Compound  Case  Functional  Remark  Result
short-circuited MIM structure (insulator: wurtzite AlN(0001), electrodes: NiSi2(110))  8 cation planes thick, fluorite-type NiSi2 strained to fit the film, abrupt single-domain model, at the interface that the polarization points toward  r2SCAN+rVV10  not checked against measurements; an electrode reconstructed  areal density of Al(film)–Si(electrode) contacts 9.6 per nm²; minimum distance between Al in the film and Si in the electrode 2.48 Å; average length of interfacial contacts between Al atoms of the film and Si atoms of the electrode 2.56 Å; areal density of Al(film)–Ni(electrode) contacts 6.0 per nm²; minimum distance between Al in the film and Ni in the electrode 2.58 Å; average length of interfacial contacts between Al atoms of the film and Ni atoms of the electrode 2.73 Å
short-circuited MIM structure (insulator: wurtzite AlN(0001), electrodes: MoSi2(110))  8 cation planes thick, tetragonal MoSi2 strained to fit the film, abrupt single-domain model, at the interface that the polarization points away from  r2SCAN+rVV10  not checked against measurements; an electrode reconstructed  areal density of Al(film)–Si(electrode) contacts 1.3 per nm²; minimum distance between Al in the film and Si in the electrode 2.78 Å; average length of interfacial contacts between Al atoms of the film and Si atoms of the electrode 2.78 Å; areal density of Al(film)–Mo(electrode) contacts 6.7 per nm²; minimum distance between Al in the film and Mo in the electrode 3.07 Å; average length of interfacial contacts between Al atoms of the film and Mo atoms of the electrode 3.21 Å